Calculated properties

With HSE06, we obtain for LiTaNi$_{2}$Sb$_{2}$ [I$\bar{4}$2d, no. 122] a calculated band gap of 0.69 eV.
With r2SCAN+rVV10, we obtain for Ti$_{2}$SBr$_{4}$ [Cm, no. 8] a largest atomic moment of 0.80 μB, a magnetisation of 0.00 T and a lead of parallel spins over the best other order of -1 meV per magnetic atom.